When interstitial Ag in amorphous Ga₂O₃ (q = +1, average of the lowest-energy sites of the cells) is calculated with r²SCAN (remark: a learned potential made the glass), the Bader charge of Ag is 0.66 e and the net spin moment is 0.0 μB.